Formula	Space group	Case	Theory	Remark	Result
SrCaAu2F8	I422	-	r2SCAN	-	E_f -2.59 eV per atom
PbSiO3	P2/c	-	r2SCAN	-	computed E_gap 3.53 eV
Gd2Ag2In	P4/mbm	-	PBEsol	-	ρ_calc 9.075 g/cc; average nearest-neighbor distance 2.901 angstrom; a-axis lattice constant 7.782 angstrom; lattice parameter c 3.898 angstrom; ⟨d⟩ from the Ag site to its 9 NNs 3.005 angstrom
HfNbSnS6	P-31m	-	HSE06+D3(BJ)	-	computed E_gap 0.00 eV
CsSbTe2	R3m	+1.2% shear strain between [0001] and [11-20]	HSE06	-	computed minimum direct band gap 1.661 eV; total energy per atom referenced to zero strain 0.279 meV/atom; shearing stress (τ) 0.187 GPa
MnCo3Pt2Ni2	P-4m2	-	PBEsol	-	V/N 11.9 Å³/atom
C14H10Ga2Cl4O4	P-1	-	rVV10	without LO-TO splitting	highest phonon wavenumber at q = 0 (without LO–TO splitting) 3123 cm-1
BaSrCo4P8	P4/mmm	(001) plane strained biaxially by +2%	optB86b-vdW	-	V/N 17.3 Å³/atom